First-principles data

| Compound | Space group | Functional | γ_surf [J m⁻²] |
|---|---|---|---|
| C6O3N6(10-2) surface | P21 | r2SCAN+D4 | 0.1 |